Computed values

## amorphous In-Zn-O with In:Zn = 2:1, O atom (bonded to 5 In; 3.69 Å from the defect) at interstitial H (charge -1; as a hydroxyl; nearest metals Zn at 2.5 Å, Zn at 2.6 Å, In at 2.6 Å, In at 2.6 Å and In at 2.8 Å)
LAK on r2SCAN geometries results
remark: such values missed their lab check; a learned potential made the glass; it may ionize in a larger cell; metals trap two of the electrons, and in HSE06 such forms are almost never as stable as charge +1; includes a lasting rearrangement of the glass
¹⁷O quadrupole coupling C_Q (eQV_zz/h): 2.97 MHz

## interstitial molecular O2 in amorphous In-Ga-Zn-O with In:Ga:Zn of 4:1:1
HSE06 (relaxed in HSE06) results
remark: a learned potential made the glass; not checked against measurements, and a related check on crystals missed
standard deviation of the (0/-2) charge transition level across sites adjacent to voids: 0.19 eV
standard deviation of the (0/-1) charge transition level across sites adjacent to voids: 0.19 eV
standard deviation of the (-1/-2) charge transition level across sites adjacent to voids: 0.33 eV